DFT-PBEsol run on VW5N6 (P-6m2), O substituting for N (site 1 of 3), 1 in 24 finished: substitutional energy = -0.07 eV
MS1 run on Hf4ZnGeC2 (P-6m2), Ti substituting for Hf (site 2 of 2), 1 in 16 (remark: doubtful: it includes the strain energy of another functional's geometry) finished: substitutional energy = 0.03 eV
WC run on Sr2MgAg (Fm-3m), La substituting for Sr, 1 in 16 (remark: doubtful: it includes the strain energy of another functional's geometry) finished: substitutional energy = -0.06 eV
DFT-PBEsol run on Ge7S3SeTe3 (P1), Cu substituting for Ge (next to 1 S and 2 Se), 1 in 14 (remark: doubtful) finished: substitutional energy = 0.37 eV